DFT results

| formula | space group | case | method | remark | result |
|---|---|---|---|---|---|
| YAgSe2(011) | P2_12_12_1, No. 19 | Ag-terminated, with Se beneath | r²SCAN | - | displacement of surface silver atoms away from the middle of the slab -1.08 Å |
| AgMo6Te6(20-1) | C2/m, No. 12 | Te-terminated, with Te and Mo beneath | r2SCAN+rVV10 | - | displacement of surface tellurium atoms away from the middle of the slab 0.01 Å |
| V4SiSb2(100) | I4/mcm, No. 140 | terminated by a half layer of Sb, with V, a half layer of Sb and V beneath | r²SCAN | - | displacement of surface antimony atoms away from the middle of the slab -0.02 Å |
| SrCeI4(110) | C2/c, No. 15 | SrI-terminated, with I beneath | r²SCAN | - | displacement of surface iodine atoms away from the middle of the slab 0.06 Å; displacement of surface strontium atoms away from the middle of the slab -0.61 Å |
| TiNiGa(10-10) | P-62m, No. 189 | terminated by a half layer of TiNiGa, with Ga beneath | r²SCAN | - | displacement of surface titanium atoms away from the middle of the slab -0.26 Å; displacement of surface nickel atoms away from the middle of the slab -0.23 Å; displacement of surface gallium atoms away from the middle of the slab 0.24 Å |
| tetragonal CsAuI3 perovskite(001) | I4/mmm, No. 139 | terminated by a half layer of Cs, with I beneath | r2SCAN+rVV10 | - | displacement of surface cesium atoms away from the middle of the slab -0.63 Å |
| Y3Pd4(14-50) | R-3, No. 148 | YPd-terminated, with YPd2 beneath | r²SCAN | - | displacement of surface yttrium atoms away from the middle of the slab -0.13 Å |
| NiAs-type RhTe(10-10) | - | Te-terminated, with 2 Rh beneath | r²SCAN | - | displacement of surface tellurium atoms away from the middle of the slab -0.11 Å |
| CaFeOSe | Pnma | (001) surface, ending in Ca over Se | r²SCAN | - | displacement of surface calcium atoms away from the middle of the slab -0.27 Å |
| BaRuO4 | P21/c | (001) surface, ending in half a plane of O over Ba | r²SCAN | - | displacement of surface oxygen atoms away from the middle of the slab 0.82 Å |
| Sc6VO12(0001) | R-3, No. 148 | terminated by 3 O, with 3 O and 3 Sc beneath | r²SCAN | - | displacement of surface oxygen atoms away from the middle of the slab -0.08 Å |
| Co3Pt5(100) | P4/mmm, No. 123 | terminated by a half layer of Co2Pt2, with CoPt3 beneath | r²SCAN | - | displacement of surface cobalt atoms away from the middle of the slab -0.31 Å; displacement of surface platinum atoms away from the middle of the slab -0.42 Å |
| hexagonal Ba3YIr2O9(10-10) | - | terminated by 2 Ba (out of Ba2Ir2), with 2 O, 2 O, 2 Ir (out of Ba2Ir2) and 4 O beneath | r²SCAN | - | displacement of surface barium atoms away from the middle of the slab -0.25 Å |
| Sr2Rh(111) | Fm-3m, No. 225 | Sr-terminated, with Rh beneath | r²SCAN | - | displacement of surface strontium atoms away from the middle of the slab 0.15 Å |
| TiP2O6F2(0001) | P-3, No. 147 | F-terminated, with P beneath | r2SCAN+rVV10 | - | displacement of surface fluorine atoms away from the middle of the slab 0.00 Å |
| Zn2InTaN4(120) | Pmn2_1, No. 31 | ZnN-terminated, with In, N and ZnN beneath | r²SCAN | - | displacement of surface nitrogen atoms away from the middle of the slab 0.00 Å; displacement of surface zinc atoms away from the middle of the slab -0.28 Å |
| BaPdSn(010) | P2_1/c, No. 14 | Pd-terminated, with BaSn beneath | r²SCAN | - | displacement of surface palladium atoms away from the middle of the slab -0.28 Å |
| BaSrAuGe2Si(111) | Fmmm, No. 69 | AuGe-terminated, with BaSr beneath | r²SCAN | - | displacement of surface gold atoms away from the middle of the slab -0.47 Å; displacement of surface germanium atoms away from the middle of the slab 0.02 Å |
| Ba4Ru3O10(010) | Cmce, No. 64 | O-terminated, with Ba and RuO beneath | r²SCAN | - | displacement of surface oxygen atoms away from the middle of the slab -0.01 Å |
| Ta5S8(0001) | P6_3/mmc, No. 194 | terminated by a half layer of Ta, with 4 S beneath | r²SCAN | - | displacement of surface tantalum atoms away from the middle of the slab -0.21 Å |
| Eu2PdH4 | Pnma | (100) surface, ending in half a plane of Eu2H2 over Eu, 3 H, Pd, Pd, 3 H, Eu and Eu2H2 | r²SCAN | The ionisation energy lies outside the usual range, so it may be wrong | displacement of surface hydrogen atoms away from the middle of the slab -0.10 Å; displacement of surface europium atoms away from the middle of the slab -0.28 Å |
| RhSnS(001) | P2_1/c, No. 14 | Sn-terminated, with RhS beneath | r²SCAN | - | displacement of surface tin atoms away from the middle of the slab -0.33 Å |
| CdRh2O4(111) | Fd-3m, No. 227 | terminated by a half layer of Rh, with Cd beneath | r²SCAN | - | displacement of surface rhodium atoms away from the middle of the slab -0.04 Å |
| Cu2ZnGaTe4(001) | I-42m, No. 121 | terminated by a half layer of Cu, with 2 Te beneath | r2SCAN+rVV10 | - | displacement of surface copper atoms away from the middle of the slab -2.81 Å |